AgPd2Sc3 (P4/mmm) was studied in r2SCAN, where its average volume per atom equals 18.6 Å³/atom.
Mn4Pd4Fe (C2/m) was studied in PBEsol (remark: not the ground state), where its lowest zone-center optical phonon frequency (negative if imaginary) equals 83.30 cm^-1.
Mn4Co3Ni (I4/mmm) was studied in r2SCAN, where its average volume per atom equals 11.7 Å³/atom.
Within PBEsol, Fe3Ta2La (P4/mmm) (no spin) is found to have a DOS within ~0.4 eV of EF of 0.897 states/eV per atom and an E − EFM (reference started ferromagnetic) of 0.00 meV per Fe atom.
Zn3CrSe4 (P-43m) (spins ferromagnetic) was studied in HSE06, where its maximum local spin moment equals 3.703 μ_B.
Sb2SnTeSe4 (P1) was studied in HSE06, where its computed VBM–CBM gap equals 1.55 eV.
Au2PtLu3 (P4/mmm) was studied in WC, where its DOS within ~0.2 eV of EF equals 0.540 states/eV per atom.
cubic CdKF3 (Pm-3m) (on the lattice of RbCdF3) was studied in PBEsol+D3(BJ) (remark: doubtful), where its hole eff. mass (directional harmonic avg.) equals 0.961 m₀.
CoIr2Ge4 (C2/m) was studied in SevenNet-l3i5 (machine-learned potential), where its average volume per atom equals 15.8 Å³/atom.
Ru6Mn3CrNb2 (C2/m) was studied in HSE06, where its computed VBM–CBM gap equals 0.00 eV.
Within rSCAN, CsLi3Ta4Se12 (Im-3) (remark: doubtful: it includes the strain energy of another functional's geometry) is found to have an E_f of -0.92 eV per atom.
Within r2SCAN, IrCo4NiGa2 (R-3m) is found to have a magnetic moment per atom of 0.99 Bohr magnetons per atom.